{"formula": "Ca2(BH4)3Cl", "sg": "C2221", "xc": "DD-r2SCANH", "theoretical electronic band gap [eV]": 8.56}
{"formula": "CsInBr3", "sg": "P-3m1, No. 164", "xc": "HSE06", "theoretical electronic band gap [eV]": 2.30}
{"formula": "MgCdPN3", "sg": "P21", "xc": "HSEsol", "theoretical electronic band gap [eV]": 3.15}
{"formula": "Ba2BeUO6", "sg": "Fm-3m", "xc": "r2SCAN+U", "theoretical electronic band gap [eV]": 2.25}
{"formula": "ordered P2Se0.5S2.5", "sg": "C2221, No. 20", "xc": "HSE06", "theoretical electronic band gap [eV]": 2.95}
{"formula": "KPbBr3", "sg": "Cmcm, No. 63", "xc": "HSEsol", "theoretical electronic band gap [eV]": 3.96}
{"formula": "MgCd2WO6", "sg": "R3, No. 146", "xc": "HSEsol", "theoretical electronic band gap [eV]": 3.80}
{"formula": "Sr3CuFe2O8", "sg": "Pmmm, No. 47", "xc": "r²SCAN", "theoretical electronic band gap [eV]": 0.00}
{"formula": "NdMnReO6", "sg": "Pna21, No. 33", "xc": "r2SCAN+U", "remark": "4f levels left out", "theoretical electronic band gap [eV]": 1.15}
{"formula": "CuNi4O5", "sg": "Cmcm, No. 63", "xc": "r2SCAN+rVV10", "theoretical electronic band gap [eV]": 0.81}
{"formula": "ArC6", "sg": "Im-3m, No. 229", "xc": "PBE", "theoretical electronic band gap [eV]": 3.29}
{"formula": "LiScPdSn", "sg": "F-43m, No. 216", "xc": "HSE06", "theoretical electronic band gap [eV]": 0.61}
{"formula": "LiCuF4", "sg": "P21/c, No. 14", "xc": "HSE06", "theoretical electronic band gap [eV]": 3.28}
{"formula": "Cs2Hg3Sn2", "sg": "I213", "xc": "HSE06", "theoretical electronic band gap [eV]": 0.34}
{"formula": "CaSb2O4", "sg": "I4/mmm, No. 139", "xc": "HSE06", "theoretical electronic band gap [eV]": 1.79}
{"formula": "KSnI3", "sg": "P4/mbm", "xc": "HSE06", "theoretical electronic band gap [eV]": 0.83}